amorphous HfO2 with 6.7 OH per nm², reaction O-[C3H9Si]* + Hf(NO3)4 → O-Hf(NO3)3* + [C3H9Si]NO3 at a full inhibitor layer of (dimethylamino)trimethylsilane (bound by SiMe3(NMe2) + H* → SiC3H9* + C2H7N; 2.5 per nm²), 1.19 nm² cell
functional: rev-vdW-DF2//r2SCAN+rVV10
remark: not checked against measurements; one patch of a glass that a learned potential made
apparent activation energy relative to the separated reactants: 1.42 eV
transition-state energy relative to the adsorbed state: 1.98 eV
E(adsorbed products) − E(separated reactants): 0.14 eV
reaction energy between isolated reactants and isolated products: -0.57 eV

methylated amorphous SiO2 (a model of SiOCH), with 2.8 Si-CH3 and 1.4 OH per nm², reaction OH* + Si(OH)(OtBu)3 → C12H27O4Si* + H2O (Si(OH)(OtBu)3 = tris(tert-butoxy)(hydroxy)silane) at a full inhibitor layer of (dimethylamino)trimethylsilane (bound by SiMe3(NMe2) + H* → SiC3H9* + C2H7N; 0.7 per nm²), 1.45 nm² cell, gas at 10 Pa
functional: transition-state theory on r2SCAN+rVV10
remark: not checked against measurements; one patch of a glass that a learned potential made; the slab may have a lower form; with estimated vibrations
log10 of the net turnover frequency in s⁻¹ at 150 °C, neglecting competing reactions: -14.2
log10 of the net turnover frequency in s⁻¹ at 250 °C, neglecting competing reactions: -12.2
log10 of the net turnover frequency in s⁻¹ at 350 °C, neglecting competing reactions: -10.8

pristine (100) surface of TiN, tricarbonyl(1,3-cyclohexadiene)ruthenium adsorbed on a full inhibitor layer of 3-hexyne (bound by hexyne → C6H9* + ½ H2; 2.8 per nm²), cell footprint 1.78 nm²
functional: r2SCAN+rVV10
shortest O–Ti distance between the molecule and the surface (O in the molecule, Ti in the surface): 2.51 Å
elevation of the precursor's Ru above the highest non-hydrogen atom of the undisturbed layer: 0.5 Å
net molecular charge in the adsorbed state (Bader partitioning): -0.05 e

clean Cu(111) surface, bis(ethylcyclopentadienyl)ruthenium adsorbed on a full inhibitor layer of 1,3-diisopropylimidazol-2-ylidene (bound by IiPr → IiPr*; 1.3 per nm²), surface cell area 1.48 nm², p = 10 Pa
functional: transition-state theory on optB88-vdW//r2SCAN+rVV10
remark: not checked against measurements; with estimated vibrations
log10 θeq of the intact molecule at 250 °C, neglecting reactions: -5.7

Ru(0001) surface covered by a quarter monolayer of oxygen on hcp sites in a (2×2) pattern, reaction MoCl5 → MoCl4* + Cl* at a full inhibitor layer of aniline (bound by aniline → C6H6N* + ½ H2; 4.0 per nm²), cell footprint 1.76 nm²
functional: optB88-vdW//r2SCAN+rVV10
remark: not checked against measurements; the top may be a constrained point on the way into the layer
apparent activation energy relative to the separated reactants: -0.81 eV
change in transition-state energy due to the inhibitor (inhibited − uninhibited, most favorable site on each): 2.68 eV

W(110), with half a layer of O in threefold hollows (2×1), reaction MoO2Cl2 → MoOCl2* + O*, 1.13 nm² cell
functional: r2SCAN+rVV10
remark: a structure isn't fully relaxed
Mo–O separation at the saddle point for the bond that breaks: 2.60 Å
lower bound for the imaginary normal-mode frequency of the first-order saddle point: 119 cm⁻¹

wurtzite CoO(0001) with 5.7 bridging OH per nm² (a model of native cobalt oxide), reaction HfCl4 → HfCl3* + Cl* at a full inhibitor layer of (dimethylamino)trimethylsilane (bound by SiMe3(NMe2) + H* → SiC3H9* + C2H7N; 2.8 per nm²), surface cell area 1.40 nm², p = 10 Pa
functional: transition-state theory on optB88-vdW//r2SCAN+rVV10
remark: not checked against measurements; a product has no bond to the surface, and might desorb; a surface atom is drawn up, over an unknown barrier; the product can fall back, so it assumes a further step that takes 1 s; this method nearly closes the oxide's gap; with estimated vibrations
log10 of the net turnover frequency in s⁻¹ at 150 °C, neglecting competing reactions: -15.7
log10 of the net turnover frequency in s⁻¹ at 250 °C, neglecting competing reactions: -12.9
log10 of the net turnover frequency in s⁻¹ at 350 °C, neglecting competing reactions: -11.1

amorphous Si3N4 with 4.3 NH2 and 4.3 NH per nm², tricarbonyl(trimethylenemethane)ruthenium adsorbed on a full inhibitor layer of phenol (bound by phenol → C6H5O* + H*; 1.7 per nm²), 1.16 nm² cell, gas at 10 Pa
functional: transition-state theory on rev-vdW-DF2//r2SCAN+rVV10
remark: not checked against measurements; one patch of a glass that a learned potential made; the slab has a lower form; with estimated vibrations
log10 θeq of the intact molecule at 250 °C, neglecting reactions: -8.3

unpassivated (111)-oriented CoSi2 with a terminal Si-Co-Si trilayer, reaction [C4H9S]* + Hf(NMe2)4 → NMe2* + [C4H9S]Hf(NMe2)3 (Hf(NMe2)4 = tetrakis(dimethylamido)hafnium) at a full inhibitor layer of butanethiol (bound by BuSH → C4H9S* + H*; 3.6 per nm²), surface cell area 1.10 nm², p = 10 Pa
functional: transition-state theory on optB88-vdW//r2SCAN+rVV10
remark: not checked against measurements; a higher saddle may lie on the way; from a constrained structure, not a true saddle; the true top may be higher; with estimated vibrations
log10(k/s⁻¹) from the adsorbed state at 250 °C: -28.2